Calculated properties

[GW (G0W0 from r²SCAN)] orthorhombic AlO(OH) (space group Pmn2₁, orthorhombic): theoretical band-gap energy = 9.5 eV